Compound & Space group & System & experimental value & Functional & Remark & Result \\
\hline
β-Y2Si2O7 & C2/m & Mo substituting for Y, 1 in 6 & - & r²SCAN & - & net μ_spin per cell 3 μ_B \\
CrHfCN & P3m1 & - & - & HSE03 & - & largest atomic spin magnetic moment 2.693 μ_B \\
Ba3ZrFe2O9 & P-3m1 & substitutional potassium on the barium site (K_Ba) (site 2 of 2), sublattice concentration 1/9 & - & r2SCAN+rVV10 & doubtful: the cells may differ in a second way, such as a distortion that only some of them made, so their differences needn't come from the stated change & largest atomic spin magnetic moment 3.750 μ_B \\
EuVO4 & I41/a & (001) surface, 8.5 Å film & - & HSE & - & largest atomic spin magnetic moment 5.965 μ_B \\
KCuTe & P-6m2 & - & - & r2SCAN+SOC & - & CBM effective mass 0.13 m0 \\
Cd2HgTe3 & - & (100) film, about 14 Å thick ({11-20} on the underlying hexagonal axes) & - & PBEsol+D3 & - & calculated E_gap 1.2 eV \\
Ra2TeH2 & - & (101)-oriented slab, thickness ≈ 8 Å, indices referred to the ordered cell & - & HSE12s & - & ionization potential 3.0 eV \\
tetragonal PbTiO3 & P4mm & - & - & RS-DDH & - & calculated E_gap 3.2 eV \\
Ti6PtSn & Pm-3 & substitutional zinc on the platinum site (Zn_Pt), sublattice concentration 1/4 & - & BEEF-vdW & doubtful: it includes the strain energy of another functional's geometry & ΔE_sub 1.8 eV \\
ordered TaW0.2Mo0.8 & P4/mmm & (110) surface plane, 6.8 Å slab & - & r²SCAN & doubtful & N(E) within ~0.2 eV of E_F 0.915 states/eV per atom \\
KTl2Br3 & Immm & (010) surface plane, 9.8 Å slab & - & HSE & - & calculated E_g (direct) 4.054 eV \\
Ni3Si & Pm-3m & substitutional antimony on the silicon site (Sb_Si), sublattice concentration 1/8 & - & MS-B86bl & - & N(E) within ~0.4 eV of E_F 0.580 states/eV per atom \\
OsAlO4 & P21/c & - & - & WC & - & N(E) within ~0.4 eV of E_F 0.525 states/eV per atom; degree of spin polarisation around E_F -19.11 %; largest atomic spin magnetic moment 0.464 μ_B \\
CaSn2 & R-3m & - & - & GGA-PBEsol & - & elastic modulus C13 23.41 GPa; elastic modulus C33 75.55 GPa; elastic modulus C44 30.56 GPa; isotropic Poisson ratio (VRH) 0.231; polycrystalline P-wave velocity 3.906 km/s; polycrystalline shear wave velocity 2.312 km/s \\
Na2CN2 & C2/m & (010) surface plane, 4.9 Å slab & - & N12 & - & EA 1.5 eV \\
Mg2GeO4 & Pbam & (110) surface plane, 8.9 Å slab & Mg2GeO4 (spinel, Fd-3m): optical gap 5.1 eV (film, spectroscopic ellipsometry) & r²SCAN & - & calculated E_g (direct) 2.111 eV \\
Sr5Ag3 & Fmmm & neutral vacancy on the strontium sublattice (V_Sr) (4-fold site), Sr-rich environment, 32 atoms per supercell & - & AM05 & doubtful: it includes the strain energy of another functional's geometry & formation energy 1.5 eV \\
Sc2GaAlN4 & I-4 & neutral nitrogen interstitial (N_i), 32-atom simulation cell & - & r²SCAN & - & largest displacement of a host atom 0.617 Å \\
BeOsSi & I4mm & (110) surface plane, 10.5 Å slab & - & HSE03 & doubtful: the k-mesh, or the interpolation on it, may be too coarse & work function Φ 4.6 eV \\
rutile-type CrO2 & - & (100) surface plane, 8.8 Å slab & - & vdW-DF-cx & - & N(E) within ~0.2 eV of E_F 0.370 states/eV per atom; degree of spin polarisation around E_F 99.89 %; largest atomic spin magnetic moment 2.167 μ_B \\
TiMn3Co4 & Im-3m & - & - & GGA-PBEsol & - & average volume per atom 11 A^3/atom \\
CoSeBr & C2/m & 2D sheet, layer count 3 & - & HISS & - & calculated E_g (direct) 2.468 eV; hole conductivity effective mass (directional harmonic mean) 2.007 m0 \\
Y4Ru3Ni & I4/mmm & - & - & GGA-PBEsol & - & bulk modulus B_0 117 GPa \\
Sc3Hf4Zr4 & P-1 & neutral Hf vacancy (next to 6 Hf, 1 Sc and 5 Zr), 44-atom cell, from the pure elements & - & HSE & doubtful: it includes the strain energy of another functional's geometry & formation energy 2.2 eV \\
RuNiGaAl & Pmmm & substitutional tin on the aluminum site (Sn_Al), 25% Sn substitution & - & DFT-LDA & - & N(E) within ~0.4 eV of E_F 0.414 states/eV per atom \\
MgLa2N2 & I4/mmm & substitutional cadmium on the magnesium site (Cd_Mg), sublattice concentration 1/5 & - & GGA-PBEsol & - & ΔE_sub 0.3 eV \\
Zr3Fe & P4/mmm & - & - & r²SCAN & - & N(E) within ~0.2 eV of E_F 0.959 states/eV per atom; ⟨v_F⟩ 3.483 10⁵ m/s; degree of spin polarisation around E_F -5.55 %; largest atomic spin magnetic moment 1.521 μ_B \\
GaAl5PAs5 & Pmm2 & neutral aluminum-on-arsenic antisite defect (Al_As) (site 5 of 5), 24-atom simulation cell & - & r2SCAN+D4 & doubtful: the moment doesn't fit the electron count, so bands are partly filled on this k-mesh & net μ_spin per cell 1 μ_B; largest atomic spin magnetic moment 0.196 μ_B \\
V3Ru5 & Pbam & - & - & HSE12s & - & calculated E_gap 0.0 eV \\
SrTeO3 & P21/c & substitutional sulfur on the oxygen site (S_O) (site 3 of 3), sublattice concentration 1/24 & - & BEEF-vdW & - & calculated largest gap near E_F 3.537 eV; calculated occupied-unoccupied gap 3.537 eV \\
Rb2PdF6 & Fm-3m & (111) surface plane, 4.9 Å slab & - & PET-MAD-S 1.6 (machine-learned potential) & - & γ_surf 0.2 J m⁻² \\
Mg2CdZn2Se5 & R3m & (11-20) surface plane, 4.1 Å slab & - & SevenNet-0 (machine-learned potential) & - & γ_surf 0.3 J m⁻² \\